Computed values

the (110) LiCdSb surface [F-43m, cubic] was studied in DFT (r2SCAN), where its surface energy per unit area equals 0.4 J m⁻². zinc-blende CoN was studied in DFT (r2SCAN), where its vF (rms) equals 4.35 10⁵ m/s, its plasma frequency ωp along a equals 4.88 eV, its plasma frequency ωp along b equals 4.88 eV and its ωp,c equals 4.88 eV. Within hybrid DFT (HSE06), LiSiC2 [I4_1/amd, tetragonal] is found to have a calculated smallest direct gap of 1.18 eV. Within r²SCAN+rVV10, Sn4SiTe5 [R3m] is found to have a heat of formation of -0.2 eV/atom.